Calculated properties

* Al3Ga3P2As4 (space group Pmn21), 2 + 2 superlattice: DFT-PBE average distance between Ga and its 4 nearest neighbours 2.455 angstrom